Q: What does PBE0-D3(BJ)/SMD//B3LYP-D4 give for the Si-H bond cleavage of cluster Si(GeH<sub>3</sub>)<sub>3</sub>-H (SiGe model) by HF(aq) with H<sub>3</sub>O⁺(aq) (3 further explicit waters, etchant at 1 mol/L, its parts already together, direct path with no adduct) (remark: this method missed its lab check)?
A: The Gibbs free energy barrier at 25 °C (largest rise from the reactants or any preceding minimum) is 108.6 kJ mol⁻¹ and the log₁₀(k<sub>TST</sub>/s⁻¹) per bond (25 °C, [preassociated etchant] = 1 M) is -6.2.

Q: What does r2SCAN give for P at the Σ3 (112)[1-10] coherent twin boundary in bcc W (substituting for W, 1.36 solute atoms per nm²)?
A: The closest P-W approach is 2.58 angstrom, the q<sub>Bader</sub>(P solute) is -0.98 e and the increase in normal expansion over the pure, solute-free grain boundary is -0.05 angstrom.

Task: estimate the HSE06 result for substitutional Cr on the Mg site (CrMg) in magnesium oxide (MgO) (charge 0, spin 2, about D4h symmetry, nucleus: Cr with 6 O at 2.07 to 2.20 Å, part of the defect and with the most spin).
Answer: Voronoi atomic spin population ρ 3.662 electrons, local s-channel spin population (PAW-sphere projection) 0.023 electrons, p-projected spin magnetization within the atom's PAW sphere 0.024 electrons and d contribution to the site's PAW-sphere spin magnetisation 3.594 electrons

Q: What does rev-vdW-DF2 give for the reaction N2H4* → 2 NH2* on Ir(211) precovered with 1.6 (Cp) per nm² (1.82 nm² cell) (remark: this method missed its lab check on clean surfaces' barriers)?
A: The barrier height from the adsorbed reactant to the transition state is 0.19 eV and the reverse barrier referenced to the products adsorbed separately is 2.68 eV.

Q: What does r2SCAN give for P diffusion along the Rh(111)/N-terminated WC-type TaN(0001) coincidence interface (matched at 16:13 surface cells, rotated by 13.9°, TaN strained by 1.5% and 1.5%) (remark: this method missed its lab check; an idealized interface)?
A: The solute segregation energy from the preferred site in bulk rhodium (negative for binding) is -0.93 eV.

Task: estimate the r²SCAN molecular dynamics result for one impact of a neutral 25 eV Ar atom on reconstructed a-SiO<sub>2</sub> surface with OH (incident along the normal, on a line that passes 1.06 Å from O 2.2 Å below the top and 1.50 Å from Si 2.4 Å below the top, slab at 0 K, depths below the host's highest atom, negative above it) (remark: the total energy wasn't well conserved; one trajectory, not a mean; a learned potential made the glass).
Answer: kinetic energy of the impinging particle at a simulation time of 36 fs 9.14 eV, kinetic energy of the impinging particle at a simulation time of 46.5 fs 7.31 eV, kinetic energy of the impinging particle at a simulation time of 87 fs 1.93 eV, kinetic energy of the impinging particle at a simulation time of 147 fs 2.69 eV, kinetic energy of the impinging particle at a simulation time of 180 fs 2.94 eV and kinetic energy of the impinging particle at a simulation time of 229.5 fs 2.92 eV

Q: What does PBEsol (partly with r²SCAN force constants) + T-matrix and Boltzmann transport give for F on O's site in ZnInGaO4 in R3m (ordered model, (1 Ga + 3 Zn)-coordinated O site, charge +1, no free-carrier scattering, 1e20 defects/cm³) (remark: the same calculation in r2SCAN missed its lab check on dopants that give free carriers; the defect's scattering is probably a little low; the real, disordered material conducts heat much less well)?
A: The average inverse relaxation time for phonon-defect scattering at 0.5 THz is 0.0097 ns⁻¹ and the average inverse relaxation time for phonon-defect scattering at 1 THz is 0.29 ns⁻¹.

Q: What does rev-vdW-DF2 give for SiH3N(CH3)2 adsorbed on Si-terminated tetragonal MoSi2(112) precovered with 3.6 (Cp) per nm² (1.65 nm² cell) (remark: the search may have missed a lower arrangement of the layer)?
A: The C–N bond length in the adsorbate is 1.45 angstrom, the N–Si bond length in the adsorbate is 1.73 angstrom and the longest Si–H bond in the adsorbed species is 1.50 angstrom.

Task: estimate the RPBE result for C diffusion along the (10-11)[1-210] symmetric tilt grain boundary in hcp Ru (remark: the same calculation in r2SCAN missed its lab check).
Answer: carbon interstitial migration energy in the [1-210] direction 0.97 eV and carbon interstitial migration energy in the [10-1-2] direction 1.74 eV

Q: What does rev-vdW-DF2 give for adsorbed SiHI<sub>2</sub> on iPr-dad-precovered (0.6 nm⁻²) Ni/Si-terminated NiSi(111) (1.54 nm² cell, iPr-dad: 1,4-diisopropyl-1,4-diazabutadiene)?
A: The q<sub>ads</sub> (Bader) is -0.31 e, the adsorption-induced work function change is 0.34 eV and the wavenumber of the stiffest harmonic adsorbate mode is 2099 cm-1.

Q: What does rev-vdW-DF2//r²SCAN+rVV10 give for the reaction C2H2(g) → C2H2* (addition to dangling bonds; one C atom bonds to each site) at two top atoms that face each other across a trough (bare C and bare C) on (110) surface of diamond covered with hydrogen except at the reaction site (1.07 nm² cell) (remark: r2SCAN+rVV10 missed its lab check on barriers)?
A: The surface reaction barrier from the adsorbed reactant, E<sub>act</sub> is 0.47 eV, the ΔE<sub>TS</sub> with reactants at infinite separation as reference is 0.23 eV, the reverse activation barrier E<sub>a</sub>(rev) is 4.94 eV and the overall activation energy, largest rise from any state to a later one is 0.47 eV.

Q: What does PBE0-D3(BJ)//ωB97X-D3(BJ) give for the gas-phase oxidative addition Ru(Me-amd)2(CO) + CH3OH → RuH(Me-amd)2(CH3O)(CO) (Me-amd: N,N'-dimethylacetamidinate) (remark: the same calculation in ωB97M-V missed its lab check on activation energies; part of the path wasn't followed, so the barrier may be higher)?
A: The singlet TS enthalpy relative to isolated reactants (T = 298 K) is 71.1 kJ mol⁻¹.

Q: What does optB86b-vdW give for a bilayer of BiTeCl (Te-Bi-Cl from the bottom) in AbC AbC stacking (sites lettered from the bottom, anions in capitals) (remark: not checked against measurements)?
A: The theoretical band gap is 0.94 eV.

Q: What does rev-vdW-DF2 give for CH<sub>3</sub>CH* + O* -> CH<sub>3</sub>C* + OH* on Pt (111) (remark: this method missed its lab check; the path may rise further; only an estimate, as no saddle converged)?
A: The E<sub>a</sub> relative to separately adsorbed reactants is 1.12 eV.

Q: What does transition-state theory on r²SCAN+rVV10 give for the reaction Ge-Se + HF → Ge-F + H-Se of one molecule with one Ge-Se bond in non-crystalline GeSe<sub>2</sub> (at one 2.37 Å bond picked as typical, with the attacked Ge bonded to 4 Se, and the leaving Se to 2 Ge at an angle of 98° to the bond) (remark: not checked against measurements; a learned potential made the glass; the highest of 2 saddles; no tunnelling or back reaction)?
A: The pre-exponential factor including the ZPE term at 25 °C (log10 of the value in s⁻¹) is 13.9, the log10 rate coefficient (s⁻¹, molecule already at the bond, 400 °C) is 2.5, the log10 of the rate in s⁻¹, normalized per bond, at the equilibrium gas loading for 1 bar and 400 °C is -0.9, the pre-exponential factor including the ZPE term at 400 °C (log10 of the value in s⁻¹) is 13.0, the log10 rate coefficient (s⁻¹, molecule already at the bond, 900 °C) is 6.6 and the log10 of the rate in s⁻¹, normalized per bond, at the equilibrium gas loading for 1 bar and 900 °C is 2.1.

Q: What does PBE0-D3(BJ) on r²SCAN+rVV10 geometries give for the reaction Si-N + HBr → Si-Br + H-N of one molecule with one Si-N bond in amorphous SiOCN network in which 11% of the atoms are hydrogen (simulation cell Si<sub>40</sub>O<sub>40</sub>N<sub>18</sub>C<sub>10</sub>H<sub>14</sub>) (at the bond with the lowest transition state found) (remark: barely checked against measurements; the glass is a bond-switching model; probably about 0.2 eV too low, to judge by coupled cluster on molecules; the attacked bond doesn't fully break)?
A: The activation energy relative to the molecule's lowest-energy state next to the bond is 0.50 eV.

Task: estimate the r²SCAN+rVV10 result for the reaction La-O + CH3OH → La-OCH3 + H-O of one molecule with one La-O bond in non-crystalline LaAlO<sub>3</sub> (at one 2.33 Å bond picked as typical, with the attacked La bonded to 7 O, and the leaving O to 1 Al and 2 La at angles of 98° and 131° to the bond, at the transition state) (remark: a learned potential made the glass; other bonds change too; the attacked bond doesn't fully break; a higher saddle may lie on the way).
Answer: magnitude of the imaginary frequency with all other glass atoms fixed 153 cm-1, distance of the departing oxygen atom from the attacked lanthanum atom 2.59 angstrom, d(La–O) between the attacked atom and the O from the molecule 2.71 angstrom, r(O_mol···H_transferred) 1.14 angstrom and distance d(O–H) between the leaving and transferred atoms 1.29 angstrom

Task: estimate the r²SCAN+rVV10 result for a C atom (bonded to 3 H and Si; one of 3 alike) of intact adsorbed SiMe3(OH) on bare Mo(110) slab (coverage 0.89 per nm²).
Answer: length of the shortest carbon–hydrogen bond 1.09 angstrom, largest bonded C–H distance 1.10 angstrom, length of the C–Si bond 1.85 angstrom and height above the topmost non-hydrogen atom of the adsorbate-free surface 3.7 angstrom

Task: estimate the HSE06 on r²SCAN geometries result for a Zn atom (neighbours O at 1.93, 1.95 and 1.97 Å; H at 1.64 Å; nearest metal Ga at 2.92 Å; 1.64 Å from the defect) at an O vacancy with one H 2.2 Å away (charge -1; as H on metal; the missing O was bonded to 2 Ga and 1 Zn; the metals nearest to the vacant site are Ga at 1.4 Å, Ga at 1.6 Å, Zn at 2.4 Å, Ga at 2.7 Å and Zn at 3.1 Å) in amorphous ternary oxide containing gallium and zinc in a mole ratio of 5 to 1 (remark: such values missed their lab check; a learned potential made the glass; metals trap two of the electrons).
Answer: C_Q(⁶⁷Zn) -14.1 MHz and quadrupole asymmetry parameter η 0.55

Q: What does r2SCAN give for vacancy-assisted Os migration in tantalum nitride (Ta<sub>2</sub>N) in P-31m, trigonal (on Ta's site, paired with a vacancy of Ta)?
A: The q<sub>Bader</sub>(Os) at the transition state is -0.83 e, the transition-state osmium magnetic moment is 0 μB, the transition-state relaxation volume is -0.3 Å^3, the minimum Os-N distance at the transition state is 2.09 angstrom and the minimum Os-Ta distance at the transition state is 2.56 angstrom.

Task: estimate the PBEsol result for polar orthorhombic (Pca21) Hf0.5Zr0.5O2 with uncompensated vacancies on 1.56% of the O sites ((111) film at 0% biaxial strain, one quasi-random Hf16Zr16O63 cell, uniform polarization reversal through the tetragonal structure) (remark: the same calculation in r2SCAN+rVV10 missed its lab check; real films switch at far lower fields).
Answer: intrinsic E<sub>c</sub> from the steepest slope of the path (forward) 14.1 MV/cm and backward-switching intrinsic E<sub>c</sub>, from the steepest gradient of the energy–polarization path 13.9 MV/cm

Task: estimate the r2SCAN result for Al on B's site next to Si on B's site in h-BN in P63/mmc (at the measured lattice, charge +1) (remark: such values missed their lab check).
Answer: initial-state ΔBE(N 1s) vs. defect-free crystal (single atom at r = 0.9 Å from defect center) -0.30 eV, initial-state ΔBE(N 1s) vs. defect-free crystal (single atom at r = 2.0 Å from defect center) 0.75 eV, initial-state ΔBE(N 1s) vs. defect-free crystal (single atom at r = 2.1 Å from defect center) -0.42 eV, initial-state ΔE<sub>B</sub>(N 1s), defective minus perfect crystal, for a single atom 2.8 Å from the defect centre (lower signed value of 2 site types there) -0.68 eV, initial-state N 1s core-level binding energy shift relative to the pristine crystal for an atom 2.8 Å from the defect center (higher value of 2 inequivalent site types at that distance) 0.60 eV and initial-state ΔBE(N 1s) vs. defect-free crystal (single atom at r = 3.0 Å from defect center) 2.61 eV

Task: estimate the HSE06 on r²SCAN+rVV10 geometries result for a bilayer of PtSSe (Se-Pt-S from the bottom) on H-MoTe2 in AbA BcA stacking (sites lettered from the bottom, anions in capitals, strained to a common lattice) (remark: not checked against measurements).
Answer: theoretical band gap 1.42 eV

Task: estimate the PBEsol result for a single Ag adatom on V(110).
Answer: minimum adatom–V distance in the ground-state adsorption geometry 2.61 angstrom, vertical adatom height in the most favourable adsorption site, referenced to the clean surface's outermost atom 2.11 angstrom, Bader charge in the ground-state adsorption site -0.42 e and absolute value of the Hirshfeld-projected spin moment on the adatom, most stable site 0.00 μB

Task: estimate the HSE06 result for Hf on Ge's site next to P on Ge's site in alpha-quartz GeO2 in P3121 (charge 0, spin 1/2, about C1 symmetry, nucleus: Ge with 4 O at 1.73 to 1.75 Å, 3.2 Å from the atom with the most spin) (remark: this charge is never the stable one; the isotropic part lacks core polarization).
Answer: isotropic component of the germanium-73 hyperfine tensor -32.2 MHz and ⁷³Ge axial hyperfine parameter b (defined by A∥ = a + 2b) -1.13 MHz

Q: What does r²SCAN+rVV10 give for a surface As atom (bonded to 3 Ga, and to Si of the adsorbate; 0.4 Å below the adsorbate-free surface's top heavy atom) beside reacted Si2Cl6 (split into Cl5Si2 (on As) and Cl (on Ga)) on clean GaAs(110) surface (coverage 0.74 per nm²) (remark: other products may be lower)?
A: The length of the shortest arsenic–gallium bond is 2.46 angstrom, the largest bonded As–Ga distance is 2.55 angstrom and the As–Si bond length to the adsorbate is 2.32 angstrom.

Q: What does r2SCAN give for an In atom (bonded to 6 O; 3.81 Å from the defect) at an O vacancy (charge +2; the missing O was bonded to 2 In, 1 Ga and 1 Zn; nearest metals In at 2.0 Å, Ga at 2.1 Å, In at 2.6 Å, Zn at 2.8 Å and Zn at 3.2 Å) in In-Ga-Zn oxide (amorphous, 3:1:2 metal atomic ratio) (remark: such values missed their lab check, which had only other elements; a learned potential made the glass; includes a lasting rearrangement of the glass; the sign means little, as η is near 1)?
A: The C_Q(¹¹⁵In) is 159 MHz and the quadrupole asymmetry parameter η is 0.94.

Task: estimate the TASK result for oxygen vacancy near the GeO<sub>2</sub>/Ge(111) interface (3.0 Å into the amorphous GeO2 from interface 1, at a site bonded to 2 Ge) (remark: one site in one model; one charge is only metastable; not converged with the cell's size; the same calculation in HSE06 missed its lab check).
Answer: +2/+1 CTL with respect to the VBM of Ge -0.43 eV and +2/0 CTL with respect to the VBM of Ge -1.34 eV

Task: estimate the r²SCAN+rVV10 result for Lu-substituted polar orthorhombic ZrO<sub>2</sub> with Lu on 6.25% of cation sites and 1.56% of the O sites vacant to compensate it ((001) film at +2% biaxial strain, one quasi-random Zr30Lu2O63 cell, lowest unconstrained path found for polarization reversal in 32 formula units) (remark: not checked against measurements; the path passes a structure below both polar states).
Answer: ferroelectric switching barrier 12.6 meV per formula unit

Q: What does HSE06 (partly with r²SCAN force constants) + T-matrix and Boltzmann transport give for substitutional Mn on the Si site (MnSi) in β-CSi (neutral, 3 unpaired electrons, 1e20 defects/cm³) (remark: the same calculation in r2SCAN missed its lab check; leaves out scattering by the defect's spin or reorientation; rough, as its electronic state depends on the k-points; rough, as a distortion around the defect is nearly unstable)?
A: The average defect scattering rate of 2 THz phonons from the force-constant difference alone is 2900 ns⁻¹, the average defect scattering rate of 3 THz phonons from the force-constant difference alone is 390 ns⁻¹, the average defect scattering rate of 4 THz phonons from the force-constant difference alone is 220 ns⁻¹, the average defect scattering rate of 6 THz phonons from the force-constant difference alone is 150 ns⁻¹, the average defect scattering rate of 8 THz phonons from the force-constant difference alone is 150 ns⁻¹ and the average defect scattering rate of 12 THz phonons from the force-constant difference alone is 68 ns⁻¹.

Task: estimate the r²SCAN molecular dynamics result for a recoiling O atom in HfO2 (monoclinic baddeleyite structure, axes a < b < c, β = 99°, bonded to 4 Hf, 192-atom cell at 0 K, kicked along [1 0.58 -0.25], 31° from pointing at a bonded neighbour, on a line that passes 1.0 Å from the O atom 2.8 Å ahead).
Answer: max. KE of any other atom (E<sub>PKA</sub> = 35.7 eV) 2.4 eV

Task: estimate the PBEsol ΔSCF on r²SCAN+rVV10 geometries result for an N atom (in C6H18HfN3; bonded to 2 C and Hf, and to Ti of the surface; one of 2 alike) of reacted HfCp(NMe2)3 (split into C6H18HfN3 (on Si and Ti) and C5H5 (on Ti)) on bare C54-TiSi2(001) (coverage 0.64 per nm²) (remark: not checked against measurements; the thin slab distorts; the surface is metastable, as it has a lower form; other products may be lower).
Answer: core-level N 1s binding-energy shift (relative to N bonded to 2 C and Hf in gaseous HfCp(NMe2)3, a mean over 3 such atoms, after adding the adsorbate-free surface's work function) -0.70 eV